{"compound": "spinel Ge3N4", "system": "hydrogen interstitial defect, chemical potentials set by the host's decomposition products", "method": "r²SCAN with HSE06 band edges", "defect formation energy of the +1 charge state for EF at the valence band edge [eV]": 0.19, "defect formation energy of the -1 charge state for EF at the valence band edge [eV]": 5.62}
{"compound": "Be2GeSiP4", "space_group": "I-4", "system": "arsenic-for-silicon substitution, growth conditions most conducive to defect formation", "method": "r²SCAN with HSE06 band edges", "defect formation energy of the +1 charge state for EF at the valence band edge [eV]": 0.09, "defect formation energy of the 0 charge state for EF at the valence band edge [eV]": 1.49, "defect formation energy of the -1 charge state for EF at the valence band edge [eV]": 3.34}